{"formula": "Pm-3m LaCd(110) on P4mm PbTiO3(100)", "xc": "r2SCAN+rVV10", "remark": "this method failed a lab check: work of separation", "work of separation [J/m^2]": 2.38}
{"formula": "MoO2 (−101)/Os (0001) interface", "xc": "r2SCAN+rVV10", "work of separation [J/m^2]": 2.06, "W_ad (capped at 2γ_metal) [J/m^2]": 2.06, "wetting angle θ [degrees]": 116, "equilibrium interfacial distance d_0 [Å]": 1.68}
{"formula": "NbSi2 (0001)/Ta4N5 (100) stack", "xc": "r2SCAN+rVV10", "work of separation [J/m^2]": 2.85, "minimum distance across the interface d_min [Å]": 2.14, "V_CPD [eV]": 0.58}
{"formula": "BeAu on InAlP2 (110)", "xc": "r2SCAN with HSE06 band edges", "remark": "this method failed its lab check", "electron injection barrier [eV]": 1.25, "hole injection barrier [eV]": 0.98}
{"formula": "Zn0.5625Cd0.4375S/Ge on Ge(110)", "xc": "HSE06 + spin-orbit coupling", "remark": "this method failed a lab check: barrier for electrons", "CBM of Ge relative to Zn0.5625Cd0.4375S [eV]": 0.181}
{"formula": "F-43m ZnSe(110) on F-43m AlP(110)", "xc": "r2SCAN+rVV10", "VBM of ZnSe relative to AlP [eV]": 0.06}
{"formula": "Y5Si3 on Si (001), with segregated Cl", "xc": "DFT-r2SCAN", "interface energy E_int [J/m^2]": -0.43}
{"formula": "SiO2 (001) (P4_12_12) on top of GeS (001)", "xc": "r2SCAN+rVV10 with HSE06 band edges", "VBM of SiO2 relative to GeS [eV]": -3.88, "CBM of SiO2 relative to GeS [eV]": 1.99}